At the MVS level, Pb2CdBeS4 [P3m1] (on the lattice of Pb2CdBeSe4) shows a hole mass (harmonic mean over directions) of 1.897 m_e.

At the GGA-PBEsol level, Mn2RuC6As6 [P-31m] (remark: not the ground state; doubtful: the gap is so narrow that the bands may be inverted) shows a hole mass (harmonic mean over directions) of 1.306 m_e.

At the DFT-LDA level, C6Cl4S4 [No. 14] shows a hole mass (harmonic mean over directions) of 3.220 m_e.

According to LAK, Ag2MnO6S [No. 146] (remark: doubtful) has a hole mass (harmonic mean over directions) of 3.261 m_e.

At the GGA-PBEsol level, As2Ca3N2SrZn2 [No. 6] shows a hole mass (harmonic mean over directions) of 0.197 m_e and a median energy of the optical transitions of 3.580 eV.

According to GGA-PBEsol, Hg2Mg5Se7 [No. 160] (on the lattice of Cd5Hg2Se7) has a hole mass (harmonic mean over directions) of 0.194 m_e.

At the r²SCAN+D3(BJ) level, C10H10Br4N2Pt [No. 12] (+3% shear strain between [001] and [010]) (remark: doubtful) shows a hole mass (harmonic mean over directions) of 3.222 m_e.

At the HSE level, Cd2N3Ta [No. 12] (+1.6% uniaxial strain along [100]) (remark: doubtful) shows a hole mass (harmonic mean over directions) of 0.657 m_e.